Q: What does rVV10 give for the tin tungsten molybdenum sulfide SnWMoS6 [Cm, No. 8]?
A: The bulk elastic modulus is 41 GPa.